First-principles data

TiB [Cmcm]
functional: HSE03
calculated E_gap: 0.0 eV
expt.: TiB (Pnma): band gap 0 eV (a metal, no gap)

IrCdRbBr6 [P312]
functional: DFT (r2SCAN)
calculated E_gap: 2.3 eV